crystal; case; theory; remark; result
V_O with 2 added H near the a-SiO2/a-InGaZnO4 interface; 2.2 Å into the amorphous InGaZnO4 from interface 2; TASK; "one site in one model; one charge is only metastable; the glass itself may hold the carrier; the passivant doesn't stay bonded at the defect; a nearby site is lower; a lower state of another sort isn't counted; includes a wider rearrangement of the stack; an unsure charge correction; the same calculation in HSE06 missed its lab check"; transition level above valence band of amorphous InGaZnO4 (+4/+3) 2.90 eV
Ga substituting for Hf near the a-HfO2/a-InGaZnO4 interface; 1.7 Å into the amorphous HfO2 from interface 2, at a site bonded to 6 O; HISS; "one site in one model; a metastable level in HSE06; involves a charge at which the stack's own anions bond to each other; the same calculation in HSE06 missed its lab check"; transition level above valence band of amorphous InGaZnO4 (+1/0) 2.76 eV
N substituting for O near the a-Al2O3/a-InGaZnO4 interface; 6.6 Å into the amorphous InGaZnO4 from interface 2; HISS; "one site in one model; a metastable level in HSE06; the glass itself may hold the carrier; includes a wider rearrangement of the stack; an unsure charge correction; the same calculation in HSE06 missed its lab check"; "transition level above valence band of amorphous InGaZnO4 (+5/+4) 2.90 eV; transition level above valence band of amorphous InGaZnO4 (+4/+3) 3.24 eV"